Crystal & Space group & System & Functional & Computed band gap [eV] \\
\hline
MgSnO₂ & Pmm2, No. 25 & at the lattice parameters of CdSnO₂ & HSE06@PBE & 2.28 \\